r2SCAN predicts that CeNF in P4/nmm has a mean Bader basin volume (Ce) of 16.4 Å³, a mean Bader basin volume (N) of 13.9 Å³ and a mean Bader basin volume (F) of 13.6 Å³.